First-principles data

Formula	System	Functional	Result
gaseous P(SiH3)Cl2	-	PBE0-D3(BJ)	P-Si bond distance, center to ligand 2.280 Å; P-Cl bond distance, center to ligand 2.066 Å; q(P) of the central atom, IAO 0.37 e; QTAIM atomic charge q(P) at the central atom 0.53 e
gaseous P(SiH3)3⁺	doublet, cation of: tris(silyl)phosphine	ωB97X-D3(BJ)	P–Si interatomic distance (central atom to ligand) 2.267 Å; Si–P–Si angle 119 deg